Computed values

When HfCu$_4$Zn (F$\bar{4}$3m, no. 216) is calculated with DFT (PBEsol), the ΔH$_f$ is -0.17 eV/atom.

When Ti$_4$Mo$_3$ (Cm, no. 8) (at 5 GPa) is calculated with r2SCAN meta-GGA, the a-axis length is 9.938 Å, the b lattice parameter is 3.147 Å, the c-axis lattice parameter is 7.109 Å, the D$_{calc}$ is 7.251 g/cm3, the ⟨d$_{NN}$⟩ is 2.634 Å and the min. Mo–1NN distance is 2.568 Å.

When MgGeS$_2$ (P4/mmm, no. 123) is calculated with PET-OMat-S (machine-learned potential), the mean atomic volume is 19.0 Å^3/atom.

When MgHg$_3$S$_4$ (R3m, no. 160) (+1.6% (0001) biaxial strain) is calculated with r2SCAN+D4, the calculated E$_g$ is 0.31 eV.